crystal & system & method & remark & thermodynamic transition level ε(+4/+2) relative to the valence band maximum of amorphous InGaZnO$_4$ [eV] \\
\hline
near-interface N_O plus H in an a-SiO$_2$/a-InGaZnO$_4$ stack & distance from interface 2 into the amorphous InGaZnO$_4$: 1.1 Å & TASK & one site in one model; a metastable level in HSE06; the glass itself may hold the carrier; the passivant doesn't stay bonded at the defect; the defect moves or rebonds away from this site; includes a wider rearrangement of the stack; an unsure charge correction; its depth differs with its charge; the same calculation in HSE06 missed its lab check & 0.51 \\